DFT results

Within r2SCAN on HSE06 geometries, the Mg$_{C}$-B$_{C}$ associate in C (space group Fd$\bar{3}$m, #227) (charge +1, spin 1, about C3v symmetry, nucleus: C with 4 C at 1.50 to 1.56 Å, 1.5 Å from the atom with the most spin, mean of 6 alike) is found to have a site spin magnetisation (Voronoi-cell integration) of 0.011 electrons. An O atom (bonded to 2 Ga and 1 Zn at 1.82 to 2.22 Å) in amorphous In-Ga-Zn oxide (In:Ga:Zn = 1:4:1) (defect-free, quenched sample 5) was studied in r2SCAN with semicore states (remark: such values missed their lab check; a learned potential made the glass; the sign means little, as η is near 1), where its ¹⁷O quadrupolar coupling constant C_Q equals 5.73 MHz. A Ga atom (bonded to 4 O; 3.16 Å from the defect) at an O vacancy (charge 0; the missing O was bonded to 2 In, 1 Ga and 1 Zn; nearest metals In at 1.7 Å, In at 1.9 Å, Zn at 2.6 Å, Ga at 3.2 Å and Ga at 3.3 Å) in amorphous 5:1:3 indium-gallium-zinc oxide was studied in r2SCAN (remark: such values missed their lab check; a learned potential made the glass), where its ⁷¹Ga quadrupolar coupling constant C_Q equals 14.8 MHz and its EFG asymmetry parameter η equals 0.82. Within DD-r2SCAN, the point defect Cu$_{Zr}$ in monoclinic ZrO$_{2}$ (μ$_{tot}$(q = +1) = 2 μB, μ$_{tot}$(q = 0) = 1 μB) (remark: the same atoms are lower as another defect) is found to have a generalised configuration coordinate offset ΔQ between the +1 and 0 charge states of 2.74 amu^½ Å and a largest single-atom relaxation between charge states +1 and 0 of 0.19 angstrom.